DFT results

1. decomposition of CO* into C* and O* over Ir(211) with a pre-existing adlayer of 9.1 CO/nm², 1.09 nm² cell: RPBE//rev-vdW-DF2 Ea from the adsorbed reactant 2.93 eV, reverse activation barrier from the separately adsorbed products 0.92 eV, ETS − E(gas-phase reactant) 2.05 eV, ETS(covered) − ETS(clean), both relative to the gas phase 1.66 eV